Within HSE06-D3(BJ)//r2SCAN+rVV10, the reaction Al(en)* + 3 F* → Al vacancy + AlF3(en)(g) (en = ethylenediamine) at a top Al atom (originally bonded to 6 F) on α-AlF3(01-12) at its sixfold site (1.92 nm² cell) (remark: not checked against measurements) is found to have an energy required for desorption of the etch product of 7.00 eV.